r2SCAN on r2SCAN+rVV10 geometries predicts that a surface Hf atom (bonded to 3 O and 4 F, and to I of the adsorbate; 2.3 Å below the adsorbate-free surface's top heavy atom) beside intact adsorbed HfI4 on fluorinated monoclinic HfO2(-111), with 18.3 F per nm² (coverage 0.76 per nm²) (remark: the surface is metastable, as it has a lower form; at best metastable, as a reacted form is lower; a bond of the surface opens; less sure, as electrons probably drifted into a level that the hole pulls down) has a q<sub>Bader</sub>(Hf) with the core hole (hole charge included) of 2.63 e.